DFT results

When Cr on Ga's site in InGaZnO4 (P2/m) (with its cations ordered, in its lowest form at each charge) is calculated with r²SCAN (remark: not checked against measurements), the (+/0) defect level above the top of the valence band is 1.45 eV, the pressure coefficient of the energy separation from the VBM up to the (+1/0) level is -2 meV/GPa and the d[EC − ε(+1/0)]/dP is 22 meV/GPa. When the reaction Si-O + H2 → Si-H + H-O of one molecule with one Si-O bond in fluorinated silicate glass (SiOF) containing 7 at.% F (Si₃₆F₈O₆₈ cell) (at a typical Si–O–Si linkage of 142°, breaking bond 1.62 Å, target Si bonded to 4 O, leaving O to 2 Si) is calculated with transition-state theory on r²SCAN+rVV10 (remark: not checked against measurements; the glass is a bond-switching model; may be several orders of magnitude too high; no tunnelling or back reaction), the log10 of the reaction rate constant k in s⁻¹ at 25 °C, starting from the molecular precursor state beside the bond is -37.8 and the log₁₀ k_eff (effective rate per bond in s⁻¹, equilibrium with 1 bar gas, 25 °C) is -38.8. When polar orthorhombic (Pca21) ZrO2 with Ce on 6.25% of the cation sites, with the dopants filling adjacent cation planes in turn, normal to the polar phase's b axis (stress-free, Zr30Ce2O64 cell, uniform polarization reversal through the tetragonal structure) is calculated with r²SCAN (remark: the same calculation in r2SCAN+rVV10 missed its lab check; real films switch at far lower fields), the Ec (intrinsic, max. path slope, forward) is 9.0 MV/cm and the Ec (intrinsic, max. path slope, backward) is 9.0 MV/cm. When Bi-doped polar orthorhombic Hf₀.₅Zr₀.₅O₂ (Pca2₁) with Bi on 12.5% of cation sites and charge-compensating vacancies on 3.12% of O sites (zero stress, one Hf₁₄Zr₁₄Bi₄O₆₂ special quasirandom structure (SQS)) is calculated with HSE06 (remark: not checked against measurements), the Hill average of the bulk modulus, KH is 163 GPa and the Hill-averaged shear modulus is 81 GPa. We ran ωB97M-V//ωB97X-D3(BJ) on the gas-phase reaction MoO2Br2 + Si(OH)2(OSiH3)2 → MoO2(OSi(OH)(OSiH3)2)Br + HBr (second reactant: a molecular model of a geminal silanol; surface modeled: silica) (remark: not checked against measurements; another of the model's groups binds in the highest saddle, which may lie too low) and found that its activation enthalpy at 298 K relative to the separated reactants on the singlet surface is 30.3 kJ mol⁻¹. When the first transition state in the aqueous cleavage of the Y-O bond of Y(OH)2(H2O)-OSi(OH)3 (a cluster model of a silicate of Y) by F⁻ (3 further explicit waters, etchant at 1 mol/L, a path on which the metal first binds the new group; at this point: Y-F forms) is calculated with ωB97M-V/SMD//B3LYP-D4, the Wiberg bond order between the central Y and the leaving O is 0.53, the intrinsic atomic orbital partial charge on the central yttrium atom is 1.48 e, the q_IAO(leaving O) is -1.01 e and the Wiberg bond index of the forming Y–F bond is 0.10. When a proton sitting on O at the 180° domain wall parallel to (100) in the polar orthorhombic Pca2₁ phase of ZrO₂ (tetragonal mode preserved across the wall, polar layers in registry, charge state +1, defect at (0.25, 0.75, 0.25) in the nonpolar parent cell, 3-fold coordinated O site, one defect per 51 Å² of wall, wall motion with O remaining inside its cation tetrahedron) is calculated with HSE06 on r²SCAN+rVV10 geometries (remark: not checked against measurements; the fixed cell favours places midway through a step; depends on the cell's width; a lower path may be missing; uncorrected for its images' field, which can attract the wall), the migration barrier for the domain-wall step through the defect, easier direction is 0.543 eV, the ΔE‡ of the domain-wall step through the defect, harder direction is 0.675 eV, the highest overall energy barrier for domain-wall motion past the defect in the easier direction is 0.707 eV and the overall migration barrier of the domain wall past the defect in the harder direction is 0.715 eV. We ran HSE06 ΔSCF on r²SCAN+rVV10 geometries on a Cl atom (in AlCl2; bonded to Al; accepting an H bond from O) of reacted AlCl3 (split into AlCl2 (on O) and Cl (on Si)) on dried amorphous SiO₂ surface with strained, exposed Si and a free OH density of 1.4 nm⁻² (at a coverage of 0.69/nm²) (remark: its lab check passed, but had no case like this; one small patch, and a learned potential made the glass; the surface is metastable, as it has a lower form; other products may be lower) and found that its EB(Cl 2p3/2) (adsorbate-free surface E_vac = 0, calibrated to one experimental line) is 205.12 eV. We ran HSE06 on r²SCAN geometries on a Zn atom (bonded to 4 O at 1.92 to 2.08 Å) in amorphous InGaZnO_x (In/Ga/Zn molar ratio 5/1/6) (quenched sample no. 2, free of defects) (remark: such values missed their lab check; a learned potential made the glass) and found that its ⁶⁷Zn quadrupole coupling constant (C_Q) is -23.5 MHz. We ran ωB97M-V//ωB97X-D3(BJ) on the LaCl(NCO)⁺ + Cl dissociation pathway of isolated LaCl₂(NCO)⁺ (remark: not checked against measurements) and found that its 0 K dissociation energy is 1.24 eV. We ran LAK on r²SCAN geometries on a Ga atom (bonded to 4 O; 2.78 Å from the defect) at an O vacancy (charge +2; the missing O was bonded to 1 Ga and 2 Zn; nearest metals Zn at 2.4 Å, Zn at 2.6 Å, Ga at 2.8 Å, Ga at 3.4 Å and Ga at 3.4 Å) in amorphous InGaZnO_x (In/Ga/Zn molar ratio 1/3/2) (remark: such values missed their lab check; a learned potential made the glass) and found that its ⁷¹Ga NMR quadrupolar coupling parameter C_Q is 32.5 MHz. When the surface reaction Al(C₂H₅)₃F* + RuF₄* ⟶ Al(C₂H₅)₂F* + Ru(C₂H₅)F₄* on the Al-terminated RuAl(100) slab is calculated with optB88-vdW//rev-vdW-DF2 (remark: this method puts whole depositions too far uphill), the energy of reaction with all species adsorbed separately is -0.10 eV. We ran r²SCAN+rVV10 on Y-Nb co-doped Pbcn HfO₂ (6.25 cat.% Y, 6.25 cat.% Nb) (zero stress, one Hf₂₈Y₂Nb₂O₆₄ special quasirandom structure (SQS)) and found that its cell volume normalized per cation site is 36.61 Å³. We ran r²SCAN+rVV10 on the reaction Hf(NO3)4 → HfN4O12* (with its ring open) at a full inhibitor layer of acetic acid (bound by AcOH → C2H3O2* + ½ H2; 6.7 per nm²), less one molecule per cell, on bare Cu(111) (1.48 nm² cell) (remark: not checked against measurements; the inhibitors move aside, over an unknown barrier; the top may be a constrained point on the way into the layer) and found that its apparent activation energy relative to the separated reactants is -0.78 eV and its transition-state energy relative to the adsorbed state is 0.09 eV. We ran ωB97X-D3(BJ) on gaseous PdCp⁺ (triplet, cation of: (cyclopentadienyl)palladium) and found that its zero-point vibrational energy (ZPVE) is 2.284 eV. When CH₃C(CH₂)OH* dissociation to CH₃C(CH)OH* + H* on the RhAl(110) surface exposing both Al and Rh is calculated with r²SCAN+rVV10//rev-vdW-DF2 (remark: not checked against measurements), the energy of reaction with all species adsorbed separately is -0.13 eV. When CH3CH2CH3 adsorbed on Ir(211) is calculated with optB88-vdW//rev-vdW-DF2 (remark: the same calculation in rev-vdW-DF2 missed its lab check on binding energies), the ΔG_ads (harmonic approximation, 200 °C, 10 Pa) is 0.50 eV, the ΔG_ads (harmonic approximation, 300 °C, 10 Pa) is 0.73 eV and the ΔG_ads (harmonic approximation, 400 °C, 10 Pa) is 0.95 eV. We ran r²SCAN+rVV10 with HSE06 band edges on Bi on Mo's site in 2H-MoS2 (P63/mmc) (in the growth that favours it most, with chemical potentials relative to the elements of -1.13 eV for Bi and -2.97 eV for Mo) (remark: not checked against measurements) and found that its formation energy at the VBM for charge state 0 is 4.95 eV, its formation energy at the VBM for charge state -1 is 5.50 eV, its formation energy at the VBM for charge state -2 is 6.68 eV, its formation energy at the VBM for charge state -3 is 8.13 eV and its ΔHf (EF = E_VBM + Eg/2) is 4.76 eV. We ran r²SCAN on substitutional arsenic on the titanium site (As_{Ti}) in rutile TiO₂ (remark: this charge state isn't settled) and found that its dNN(As–O) at q = +1 is 1.83 Å and its off-center distance of the As dopant, charge state +1 is 0.00 Å. When the gas-phase ion-pair formation e⁻ + HfCl3(NiPr2) → HfCl3⁻ + NiPr2⁺ (rearranged) + e⁻ is calculated with ωB97M-V//ωB97X-D3(BJ) (remark: not checked against measurements), the 0 K thermochemical threshold energy is 8.09 eV. We ran HSE06 on r²SCAN+rVV10 geometries on In-Ta co-doped Pbcn Hf₀.₅Zr₀.₅O₂ (6.25 cat.% In, 6.25 cat.% Ta) (zero stress, one Hf₁₄Zr₁₄In₂Ta₂O₆₄ special quasirandom structure (SQS)) (remark: not checked against measurements) and found that its calculated Eg (counting any defect levels) is 5.80 eV. We ran r²SCAN+rVV10//rev-vdW-DF2 on cleavage of oxygen from surface-bound CO₂, with CO and O both staying adsorbed, on θ-CuAl₂(001) terminated by aluminum (remark: not checked against measurements) and found that its energy of reaction with all species adsorbed separately is -0.55 eV. We ran LAK on r²SCAN geometries on a Zn atom (neighbours O at 1.94, 1.95 and 1.96 Å; nearest metal Ga at 2.71 Å; 2.39 Å from the defect) at an O vacancy holding two H (charge +1; as H2; the missing O was bonded to 2 Ga and 2 Zn; nearest metals Ga at 1.9 Å, Zn at 2.4 Å, Zn at 3.0 Å, Zn at 3.0 Å and Ga at 3.1 Å) in amorphous Ga-Zn-O with Ga:Zn = 1:1 (remark: not checked against measurements; a learned potential made the glass; the isotropic part lacks core polarization; this form is never the stable one in HSE06) and found that its A_iso(⁶⁷Zn) is 113 MHz, its smallest-magnitude principal value of the ⁶⁷Zn hyperfine tensor is 105 MHz, its ⁶⁷Zn hyperfine principal value (intermediate in magnitude) is 107 MHz and its principal value of A(⁶⁷Zn) with the largest magnitude is 126 MHz. We ran rev-vdW-DF2//r²SCAN+rVV10 on initially clean Ru(0001) after adsorption of 4.0 Cl atoms per nm² (0.76 nm² supercell) (remark: r2SCAN+rVV10 missed its lab check on level shifts) and found that its electronic work function is 5.06 eV and its ΔΦ relative to the unmodified surface is -0.17 eV.